DFT results

| Formula | Space group | Theory | L* | a* | b* (CIELAB color) | C* |
|---|---|---|---|---|---|---|
| MgEr2 | I4/mmm | r²SCAN | 78 | 2 | -7 | 7 |
| La2Pt7 | R-3m | r²SCAN | 82 | 0.00 | 3 | 3 |